Calculations on Ba-alloyed SrTiO₃ perovskite with 3 Ba on the Sr sublattice per 4 formula units (lowest arrangement found, (001) film clamped to the lattice of SrMoO3, space group Pm, pseudocubic axes a ≤ b) with r2SCAN+rVV10 (remark: not checked against measurements; for one orientation of the dopants; omits the quantum motion that keeps real SrTiO3 non-polar; includes local shifts around the defects) yield an average Ti polar off-centering along a of 0.073 angstrom, a mean polar off-centring of titanium along the b axis of 0.073 angstrom and a mean polar off-centring of titanium along the c axis of 0.116 angstrom. With DFT-PBEsol, we obtain for rutile TiO2 with 1 Al for Ti and 1 Ta for Ti in 8 formula units (lowest arrangement found, (110) film clamped to the lattice of RuO2, space group Cm, the ideal rutile cell's axes a ≤ b) (remark: not checked against measurements; for one orientation of the dopants; undoped rutile TiO2 comes out much too soft; includes local shifts around the defects) an average Ti polar off-centering along a of 0.050 angstrom, a mean polar off-centring of titanium along the b axis of 0.050 angstrom and a mean polar off-centring of titanium along the c axis of 0.074 angstrom.